DFT results

[r2SCAN] AuAg2In (space group I4/mmm): lowest ω_opt(Γ) (< 0 if imaginary) = 70.83 cm-1
[r2SCAN] Be2Hg2Zn3Te7 (space group R3m): lowest ω_opt(Γ) (< 0 if imaginary) = 17.06 cm-1
[PBEsol] hexagonal CrSi₂, biaxially strained by -1% in the (0001) plane: lowest ω_opt(Γ) (< 0 if imaginary) = 207.3 cm-1
[HSE06] GdO₄Ta (space group #13), biaxially strained by -2% in the (001) plane: lowest ω_opt(Γ) (< 0 if imaginary) = 111.8 cm-1
[HSE06] Au₂CaIn₂Mg (space group #164): lowest ω_opt(Γ) (< 0 if imaginary) = 42.71 cm-1
[LDA] CsF₄TlZn (space group #107): lowest ω_opt(Γ) (< 0 if imaginary) = 39.51 cm-1, average high-frequency dielectric constant = 3.107, long-wavelength index of refraction (isotropic average) = 1.763, optical birefringence (extraordinary minus ordinary) = -0.038
[r2SCAN] Ag₂CuRu (space group #99): lowest ω_opt(Γ) (< 0 if imaginary) = 79.47 cm-1
[MACE-MPA-0 (machine-learned potential)] CdZn8 (space group I4/mmm): lowest ω_opt(Γ) (< 0 if imaginary) = 44.57 cm-1
[PET-OMat-S (machine-learned potential)] CdP2 (space group Pna21), -2.4% biaxial strain in the (001) plane: lowest ω_opt(Γ) (< 0 if imaginary) = 54.95 cm-1
[PBEsol+SOC] Br₂ClRb₃ (space group #164): lowest ω_opt(Γ) (< 0 if imaginary) = 47.14 cm-1
[r2SCAN] GaH₆Y (space group #166): lowest ω_opt(Γ) (< 0 if imaginary) = -456.6 cm-1
[BEEF-vdW] D022 Al₃Ta, biaxially strained by +1% in the (001) plane: lowest ω_opt(Γ) (< 0 if imaginary) = 156.3 cm-1
[r2SCAN+D3(BJ)] Hf₃S₂Se₃Te (space group #156), biaxially strained by -0.8% in the (0001) plane: lowest ω_opt(Γ) (< 0 if imaginary) = 17.48 cm-1
[r2SCAN] Cs4Na2PAs (space group P-6m2): lowest ω_opt(Γ) (< 0 if imaginary) = 30.48 cm-1
[HISS] Co₂HfSi₂ (space group #139), biaxially strained by +1% in the (110) plane: lowest ω_opt(Γ) (< 0 if imaginary) = 136.4 cm-1
[r2SCAN] O₂Ti(B) (space group #12), strained +2.25% in shear between [001] and [010]: lowest ω_opt(Γ) (< 0 if imaginary) = 126.4 cm-1, average high-frequency dielectric constant = 5.535, long-wavelength index of refraction (isotropic average) = 2.353 [measured: unstrained TiO2 (anatase, I41/amd): refractive index = 2.52 (powder, pigment); unstrained TiO2 (rutile, P42/mnm): electronic permittivity = 7.37 (weighted mean over directions)]
[PBEsol] Br₄Cs₂I₂MnSr (space group #139): lowest ω_opt(Γ) (< 0 if imaginary) = -27.99 cm-1
[SevenNet-0 (machine-learned potential)] FeCd2 (space group Cmcm): lowest ω_opt(Γ) (< 0 if imaginary) = -60.48 cm-1
[PBEsol] CMoW (space group #164): lowest ω_opt(Γ) (< 0 if imaginary) = 78.98 cm-1, phonon-limited in-plane resistivity ρab at 300 K = 16.93 μΩ cm, c-axis electron-phonon resistivity at 300 K = 14.56 μΩ cm, dimensionless electron–phonon coupling λel-ph = 0.466, electronic mean free path at T = 300 K = 6.046 nm
[PET-OMat-S (machine-learned potential)] Ba₄SrTe₅ (space group #139): lowest ω_opt(Γ) (< 0 if imaginary) = 25.59 cm-1
[r2SCAN+D3(BJ)] Li2LaAlO4 (space group I-42m), +2.4% biaxial strain in the (110) plane: lowest ω_opt(Γ) (< 0 if imaginary) = 168.3 cm-1, average high-frequency dielectric constant = 3.530, long-wavelength index of refraction (isotropic average) = 1.879
[r2SCAN] InNbO₄ (space group #63): lowest ω_opt(Γ) (< 0 if imaginary) = 110.8 cm-1, average high-frequency dielectric constant = 3.632, long-wavelength index of refraction (isotropic average) = 1.906
[r2SCAN] Be₂F₅Rb (space group #5), strained +6.75% in shear between [001] and [010]: lowest ω_opt(Γ) (< 0 if imaginary) = 48.44 cm-1, average high-frequency dielectric constant = 1.841, long-wavelength index of refraction (isotropic average) = 1.357 [measured: unstrained Be2F5Rb (phase not stated): refractive index = 1.332 (mean index)]
[PBEsol] B1 InSe, +2.25% equibiaxial strain in (001), other strain components zero: lowest ω_opt(Γ) (< 0 if imaginary) = 73.31 cm-1
[r2SCAN] O₂SSc₂ (space group #164): lowest ω_opt(Γ) (< 0 if imaginary) = 197.1 cm-1
[PET-MAD-S 1.6 (machine-learned potential)] Ag₅Pt (space group #187): lowest ω_opt(Γ) (< 0 if imaginary) = 30.07 cm-1
[r2SCAN] ScGaCO (space group R-3m), on the lattice of ScAlCO: lowest ω_opt(Γ) (< 0 if imaginary) = 106.1 cm-1
[EAM (force field)] ZrGa2-type Al₂Ti, biaxially strained by -3% in the (100) plane: lowest ω_opt(Γ) (< 0 if imaginary) = 187.9 cm-1
[PBEsol] MgO₃Zr (space group #167): lowest ω_opt(Γ) (< 0 if imaginary) = -197.7 cm-1, average high-frequency dielectric constant = 4.484, long-wavelength index of refraction (isotropic average) = 2.118, optical birefringence (extraordinary minus ordinary) = 0.030
[PBEsol] YGa4ScN6 (space group P3m1), on the lattice of YGa4AlN6: lowest ω_opt(Γ) (< 0 if imaginary) = -27.45 cm-1, average high-frequency dielectric constant = 6.434, long-wavelength index of refraction (isotropic average) = 2.537, optical birefringence (extraordinary minus ordinary) = -0.065
[r2SCAN] L12 CrNi₃, ε_[001] = +2%, uniaxial: lowest ω_opt(Γ) (< 0 if imaginary) = 211.6 cm-1
[PBEsol] MgS₂Se₄Zn₅ (space group #8), ε_[001] = -0.5%, uniaxial: lowest ω_opt(Γ) (< 0 if imaginary) = 47.49 cm-1, average high-frequency dielectric constant = 6.430, long-wavelength index of refraction (isotropic average) = 2.536